Within DSH, YSc2In3N6 (P3m1) is found to have a calculated Eg of 2.5 eV. Within GW (G0W0 from r2SCAN), Tl2HfBr2I4 (C2/m) is found to have a calculated Eg of 3.8 eV. BClBrI (P21/m) (at 1 GPa) was studied in HSE06+D3, where its calculated Eg equals 4.3 eV. ZrSnO4 (I4_1/a, #88) was studied in PBEsol, where its calculated Eg equals 3.2 eV. NiGe (Pmmn, #59) was studied in HSE06, where its calculated Eg equals 0.0 eV. Within r2SCANh+SOC, ZnHg3Se4 (I-42m, #121) (lattice parameters set to CdHg3Se4 values) (remark: doubtful: the k-mesh, or the interpolation on it, may be too coarse) is found to have a calculated Eg of 0.2 eV. In4GaP2Sb3 (R3m, #160) (under biaxial strain of -2% in the (0001) plane) was studied in PBEsol, where its calculated Eg equals 0.0 eV. NiSi2 (P4/mmm, #123) was studied in OFR2, where its calculated Eg equals 0.0 eV. Within HSE06, Ta3Nb (Cmcm, #63) is found to have a calculated Eg of 0.0 eV. BeCdSe2 (C2, #5) was studied in HSE06, where its calculated Eg equals 2.5 eV. CsKMg2SbAs (Imm2) was studied in HSE06, where its calculated Eg equals 1.6 eV. Within HISS, KAg2 (Imma, #74) (lattice parameters set to KIn2 values) is found to have a calculated Eg of 0.0 eV. Within HSE06, MgAu2SiTe4 (I-42m, #121) is found to have a calculated Eg of 0.7 eV. Hf3ZrN4 (Cmmm) was studied in HSE06, where its calculated Eg equals 0.0 eV. Al2AsSb (P-4m2, #115) (-1.5% strain along the [110] axis, no transverse cell relaxation) was studied in DD-PBE0, where its calculated Eg equals 1.1 eV. Mg3CdO4 (C2/m, #12) was studied in HSE06, where its calculated Eg equals 4.0 eV.